At the harmonic transition-state theory on r²SCAN+rVV10//rev-vdW-DF2 level, the reaction RuCp2* → Ru(Cp)* + (Cp)* on Ru(0001) precovered with 1.9 (Cp) per nm² (supercell area of 1.59 nm²) (remark: the same calculation in rev-vdW-DF2 missed its lab check on clean surfaces' barriers; DFT didn't follow the whole path; may be too fast, as any rise to the separated fragments isn't counted) shows a log10 of the forward rate constant in s⁻¹ at 200 °C of 0.2, a log10 of the forward rate constant in s⁻¹ at 300 °C of 2.4, a log10 of the forward rate constant in s⁻¹ at 400 °C of 3.9 and a decadic logarithm of the reactive sticking coefficient at 300 °C in the absence of blocking by the layer of -7.8.
According to r²SCAN, a Zn atom (bonded to 4 O; 3.90 Å from the defect) at interstitial H (charge -1; as H on metal; nearest metals Ga at 1.7 Å, In at 1.8 Å, Zn at 2.7 Å, In at 3.2 Å and In at 3.3 Å) in amorphous 3:1:1 indium-gallium-zinc oxide (remark: such values missed their lab check; a learned potential made the glass; usually not the lowest form at this charge) has a QCC C_Q for Zn-67 of 25.6 MHz and a quadrupolar asymmetry parameter ηQ of 0.59.
According to PBEsol ΔSCF on r²SCAN+rVV10 geometries, an Al atom (in AlCl2; bonded to 2 Cl, and to 2 F of the surface) of reacted AlCl3 (split into AlCl2 (on Al and F) and Cl (on Al)) on AlN (0001) face with adsorbed fluorine (F/top-layer Al atomic ratio = 0.75) (adsorption density 1.00 nm⁻²) (remark: not checked against measurements; the slab has an unscreened polarization field; other products may be lower) has an Al 2p3/2 BE shift from Al with 3 bonded Cl neighbors in AlCl₃ vapor of -0.13 eV.
According to r²SCAN+rVV10, the reaction [C2H3O2]* + Mo(CO)6 → [C2H3O2]Mo(CO)5* + CO at a full inhibitor layer of acetic acid (bound by AcOH + NH2* → C2H3O2* + NH3; 4.3 per nm²), less one molecule per cell, on amorphous Si₃N₄ film surface with NH₂ and NH site densities of 4.3 and 4.3 nm⁻², respectively (surface cell area 1.16 nm²) (remark: one patch of a glass that a learned potential made; the slab has a lower form) has a TS bond length of the reacting Mo–O pair of 2.67 angstrom and a TS bond length of the reacting Mo–C pair of 2.77 angstrom.
At the r²SCAN+rVV10 level, the reaction O-H* + MoCl5 → O-MoCl4* + HCl at a full inhibitor layer of (dimethylamino)trimethylsilane (bound by SiMe3(NMe2) + H* → SiC3H9* + C2H7N; 0.7 per nm²) on SiOCH, modeled as methylated amorphous SiO₂ with 2.8 Si-CH₃ and 1.4 OH per nm² (surface cell area 1.45 nm²) (remark: one patch of a glass that a learned potential made; the slab may have a lower form) shows a Bader charge of the reacting O atom at the transition state of -1.35 e, a Bader charge of the reacting H atom at the transition state of 0.51 e, a Bader charge of the reacting Mo atom at the transition state of 2.18 e and a Bader charge of the reacting Cl atom at the transition state of -0.47 e.
According to LC-ωPBE-D3(BJ)/SMD//B3LYP-D4, the reaction of HF with SiH₄ in water to give SiH₃F and H₂ (non-ionized species at 1 mol·L⁻¹ in pure water, solvent not modeled explicitly) (remark: checked against only a few measurements; the continuum hydrates HF too weakly) has a ΔG at 25 °C of -82.3 kJ/mol.
At the rev-vdW-DF2 level, an antiparallel bilayer of MoSi2N4 in AbBcBbA BaAcAaB stacking (stacking listed bottom to top, anions in uppercase) (remark: not checked against measurements) shows an Ev vs. top-surface vacuum level of -5.528 eV and a conduction band minimum relative to the top vacuum level of -3.831 eV.
According to ωB97M-V//ωB97X-D3(BJ), the ionizing electron–Mg(CF₃)Cl collision producing MgCl + CF₃⁺ + 2e in the gas phase (remark: not checked against measurements) has a thermochemical threshold at 0 K of 11.82 eV.